Computed values

Crystal, System, Functional, Remark, Result
bare α-Al2O3 (0001) substrate, "surface Al atom (bonded to 3 O, and to N of the adsorbate; 0.3 Å above the adsorbate-free surface's top heavy atom) beside intact adsorbed HNEtMe, coverage 0.73 per nm²", HSE06 ΔSCF on r2SCAN+rVV10 geometries, "its calibration, in a metal, may not carry over", "Al 2p3/2 binding energy (referenced to the vacuum level of the adsorbate-free surface, calibrated to one measured line) 78.14 eV"
AlN(0001) with 3/4 ML of F (1 ML = one per top-layer Al atom), "surface Al atom (bonded to F and 3 N; 1.8 Å below the adsorbate-free surface's top heavy atom; Al-F 1.66 Å, Al-N 1.88 to 1.91 Å) beside intact adsorbed Hf(NMe2)4, coverage 1.00 per nm²", PBEsol ΔSCF on r2SCAN+rVV10 geometries, "its lab check passed, but had no case like this; the slab has an unscreened polarization field; partly dissociated, with a bond stretched by over 18%; the slab's own field lowers the top's lines by roughly 0.55 eV against the substrate's; its calibration, in a metal, may not carry over; a bond of the surface opens", "Al 2p3/2 binding energy (referenced to the vacuum level of the adsorbate-free surface, calibrated to one measured line) 79.48 eV"
bare Al(111), "surface Al atom (bonded to 7 Al, and to C of the adsorbate; 0.3 Å above the adsorbate-free surface's top heavy atom) beside the adsorbed product of the step CoCp2 → Co(C5H5)* + C5H5*, coverage 0.91 per nm²", RPBE ΔSCF on r2SCAN+rVV10 geometries, "its lab check passed, but had no case like this; the product may have lower forms", "Al 2p3/2 binding energy (referenced to the Fermi level, calibrated to one measured line) 73.02 eV; ΔE_B(Al 2p3/2) relative to the substrate line 0.37 eV"